DFT results

Crystal & Space group & Case & Method & Remark & Result \\
\hline
BaPbTi2O6 & Amm2 & +2.4% uniaxial strain along [010], other dimensions held & DFT-r2SCAN & - & energy relative to the unstrained cell 5.065 meV/atom; uniaxial stress, positive in tension 5.623 GPa \\
InAl2B2BiSb4 & Imm2 & +2.25% shear strain between [001] and [100] & PET-MAD-S 1.6 (machine-learned potential) & - & energy relative to the unstrained cell 1.879 meV/atom; shear stress 1.048 GPa \\
MnPt6In & P4/mmm & +3.6% shear strain between [110] and [001] & PET-OMat-S (machine-learned potential) & - & energy relative to the unstrained cell 4.526 meV/atom; shear stress 2.560 GPa \\
SbInO₃ & Pnma & under +1.2% shear between [010] and [001] & PET-OMAD-S (machine-learned potential) & - & energy relative to the unstrained cell 0.406 meV/atom; shear stress 0.819 GPa \\
YPd₅Al₄ & P4/mmm & under uniaxial strain of +1.5% in the [100] direction, other dimensions fixed & DFT-HSE06 & doubtful: differences from other cells or methods may come from unequal k-meshes, smearings or other settings & energy relative to the unstrained cell 1.812 meV/atom; uniaxial stress, positive in tension 2.144 GPa \\
Hf₂TiS₄Se₂ & Cm & under biaxial strain of +1% in the (001) plane, other dimensions fixed & rev-vdW-DF2 & - & energy relative to the unstrained cell 1.919 meV/atom; mean in-plane stress, positive in tension 1.541 GPa \\
Co₅Ni₂Si₂Ge₂ & P3m1 & +1% [11-20] uniaxial strain & MACE-MPA-0 (machine-learned potential) & - & energy relative to the unstrained cell 0.609 meV/atom; uniaxial stress, positive in tension 1.671 GPa \\
C₄H₆Cl₁₀Ge₄ & P-1 & under uniaxial strain of +1% in the [010] direction, other dimensions fixed & MACE-MPA-0+D3(BJ) (machine-learned potential) & - & energy relative to the unstrained cell 0.081 meV/atom; uniaxial stress, positive in tension 0.131 GPa \\
B2 IrAl & Pm-3m & +1% uniaxial strain along [110] & DFT (LDA) & - & energy relative to the unstrained cell 1.489 meV/atom; uniaxial stress, positive in tension 3.355 GPa \\
NaCaIrH6 & P4/nmm & -0.8% biaxial strain in the (001) plane & MS-B86bl & - & energy relative to the unstrained cell 0.550 meV/atom; mean in-plane stress, positive in tension -0.874 GPa \\
Mo₁₅Sn₂Se₁₉ & R-3c & under biaxial strain of -3% in the (0001) plane, other dimensions fixed & DFT-PBEsol & - & energy relative to the unstrained cell 15.44 meV/atom; mean in-plane stress, positive in tension -4.250 GPa \\
MoCo₄Al₅ & P4/mmm & (001)-plane biaxial strain: -2.4% & DFT-HSE06 & doubtful & energy relative to the unstrained cell 11.53 meV/atom \\